HfMoSi (P-62m); PBEsol+DMFT; largest paramagnetic-state d-shell local moment at long times: 0.254 μ_B; maximum instantaneous local moment of a d shell: 1.756 μ_B; quasiparticle mass enhancement: 1.134
Cr-Al compound Cr4Al11 (P-1), +3.6% strain applied along the [100] axis; PBEsol+DMFT; largest paramagnetic-state d-shell local moment at long times: 1.723 μ_B; maximum instantaneous local moment of a d shell: 2.568 μ_B
Zr-Ta-Fe compound ZrTaFe7 (Cm); PBEsol+DMFT; largest paramagnetic-state d-shell local moment at long times: 1.282 μ_B; maximum instantaneous local moment of a d shell: 2.129 μ_B; quasiparticle mass enhancement: 2.415
cesium cobalt selenide CsCo2Se2 (I4/mmm); PBEsol+DMFT; largest paramagnetic-state d-shell local moment at long times: 0.636 μ_B; maximum instantaneous local moment of a d shell: 1.581 μ_B; quasiparticle mass enhancement: 1.868
tungsten molybdenum titanium telluride W2MoTiTe8 (P3m1); PBEsol+DMFT; largest paramagnetic-state d-shell local moment at long times: 0.095 μ_B; maximum instantaneous local moment of a d shell: 1.793 μ_B; quasiparticle mass enhancement: 1.121
zirconium niobium germanide ZrNbGe2 (P-6m2), P = 5 GPa; PBEsol+DMFT; largest paramagnetic-state d-shell local moment at long times: 0.121 μ_B; maximum instantaneous local moment of a d shell: 1.745 μ_B; quasiparticle mass enhancement: 1.074
FeIr4Si2 (R-3m); PBEsol+DMFT; largest paramagnetic-state d-shell local moment at long times: 2.656 μ_B; maximum instantaneous local moment of a d shell: 2.841 μ_B
MoV2N (P4/nmm); PBEsol+DMFT; largest paramagnetic-state d-shell local moment at long times: 0.234 μ_B; maximum instantaneous local moment of a d shell: 1.902 μ_B; quasiparticle mass enhancement: 1.270
Rh2SrSiGe (Fmm2), Fmm2 ordered phase; PBEsol+DMFT; largest paramagnetic-state d-shell local moment at long times: 0.026 μ_B; maximum instantaneous local moment of a d shell: 1.152 μ_B; quasiparticle mass enhancement: 1.045
Mn-Ni compound MnNi10 (C2/m); PBEsol+DMFT; largest paramagnetic-state d-shell local moment at long times: 3.364 μ_B; maximum instantaneous local moment of a d shell: 3.567 μ_B
manganese cobalt silicide Mn2CoSi (F-43m), lattice fixed to that of Mn2CoZn; PBEsol+DMFT; largest paramagnetic-state d-shell local moment at long times: 3.225 μ_B; maximum instantaneous local moment of a d shell: 3.453 μ_B
Co-Pt-Ni compound CoPt2Ni8 (C2/m); PBEsol+DMFT; largest paramagnetic-state d-shell local moment at long times: 1.466 μ_B; maximum instantaneous local moment of a d shell: 1.826 μ_B; quasiparticle mass enhancement: 2.569